Computed values

With r²SCAN+rVV10, we obtain for the etch step (*O)3Si(OH) + HF(g) + NH3(g) → (*O)2SiF(OH) + *OH + NH3(g) (HF breaking the Si-O back bond, with NH3 as the proton's relay) on amorphous SiO2 with a surface concentration of 1.4 free –OH sites/nm² (Si site with initial Si-O bond lengths of 1.62, 1.63, 1.65 and 1.66 Å, cleavage of the 1.66 Å bond, 1.45 nm² surface cell) (remark: one patch of a glass that a learned potential made; one site of one small amorphous model; the surface is metastable, as it has a lower form) a highest occupied level of the slab (before the step, relative to vacuum) of -8.00 eV and a lowest unoccupied level of the slab (before the step, relative to vacuum) of -2.22 eV.

With r²SCAN+rVV10, we obtain for the reaction O-H* + TiCl4 → O-TiCl3* + HCl (first ligand exchange) on hydroxylated α-Al2O3(1-102), with 4.1 terminal OH and 4.1 bridging OH per nm² (simulation cell of area 1.22 nm²) a highest occupied level of the slab (before the step, relative to vacuum) of -6.54 eV and a lowest unoccupied level of the slab (before the step, relative to vacuum) of -1.35 eV.